First-principles data

With SCAN, we obtain for MoPd2NiGe2 [#115] (remark: doubtful: it includes the strain energy of another functional's geometry) an enthalpy of formation of -0.17 eV/atom.

Calculations on a sheet of GeSb2Te4 (-1% biaxial strain in its plane) with rSCAN (remark: doubtful) yield a valence band maximum below the vacuum level of 4.64 eV.

With DFT (PBE), we obtain for CsNdO2 [#141] a magnetic moment per atom of 0.75 μB/atom.

With r2SCAN+rVV10, we obtain for beta-ferrous selenide [#129] (remark: not the ground state; doubtful; without LO-TO splitting) a highest-frequency Γ mode without LO–TO splitting of 341 cm⁻¹.

With MACE-MPA-0 (machine-learned potential), we obtain for Mn3Cu3HgAl5 [#99] an enthalpy of formation of -0.16 eV/atom.

Calculations on cubic PbTiO3 [Pm-3m] (at 4 GPa) with WC yield a m_h* (harmonic average over directions) of 0.403 m₀.

Calculations on Fe2Co3Ni3 [#115] with vdW-DF-cx yield an average volume per atom of 10.6 Å³ per atom.

With WC, we obtain for CsKAgInCl6 [#131] (remark: doubtful: it includes the strain energy of another functional's geometry) a total-energy difference E − E(ordered F-43m) of -0.783 meV atom⁻¹.